DFT results

SmRh (100) [Pm$\bar{3}$m] on a CsAuCl$_{3}$ (001) [I4/mmm] substrate by r²SCAN+rVV10 (remark: this method failed a lab check: work of separation) -> interfacial work of separation 0.51 J m⁻²